Calculated properties

When Rh2La2MgLiSi4 (C222) is calculated with HSE06 hybrid DFT, the computed band gap is 0.00 eV.